Crystal	Space group	Case	Theory	Remark	Result
ordered Sn₀.₂₅Ge₀.₇₅	P6₃mc	Al substituting for Sn (Al_Sn), dopant: Al, 25%	optB88-vdW	-	density of states within about 0.4 eV of the Fermi level 0.181 states/eV per atom
Cu₃AsSe₄	Fmm2	-	PW91	-	density of states within about 0.4 eV of the Fermi level 0.380 states/eV per atom
Sr₂SnBiP₂	P4mm	-	r²SCAN+SOC	-	density of states within about 0.4 eV of the Fermi level 0.221 states/eV per atom
ordered Zr₀.₅Ti₀.₅SSe	P3̄m1	neutral Se vacancy defect (Vac_Se), simulation box of 24 atoms	PBE+D3(BJ)	doubtful	density of states within about 0.4 eV of the Fermi level 0.385 states/eV per atom
V₂CP MAX phase	-	-	GGA-PBE	-	density of states within about 0.4 eV of the Fermi level 0.457 states/eV per atom
YBaCuFeO5	P4mm	-	GGA-PBEsol	doubtful	density of states within about 0.4 eV of the Fermi level 0.279 states/eV per atom; spin polarisation near the Fermi level -20.91 %
MgGa3	P63/mmc	neutral H interstitial, 24-atom cell	r²SCAN	doubtful	density of states within about 0.4 eV of the Fermi level 0.381 states/eV per atom
TaPtSe4	P-3m1	I substituting for Se (next to 3 Pt), 1 in 16	rev-vdW-DF2	-	density of states within about 0.4 eV of the Fermi level 0.441 states/eV per atom